First-principles data

With r2SCAN, we obtain for Y5Au4Al (P4/mmm) an Y–Au nearest-neighbor distance of 3.07 angstrom and an Y–Al nearest-neighbor distance of 3.14 angstrom.
With r2SCAN, we obtain for BaRh2B2 (I4/mmm) a Rh–B nearest-neighbor distance of 2.10 angstrom and a Ba–Rh nearest-neighbor distance of 3.47 angstrom.